formula & system & functional & remark & mean ICOHP of the intact back bonds to O before the modification (surface Ti bonded to 1 S of the added atoms) [eV] & mean ICOHP of the intact back bonds to O after the modification (surface Ti bonded to 1 S of the added atoms) [eV] \\
\hline
initially bare tetragonal SrTiO3(001), SrO-ended, after replacing 2.5 O per nm² by S & 1.21 nm² surface cell & r2SCAN+rVV10 & from a provisional projection & -4.44 & -4.94 \\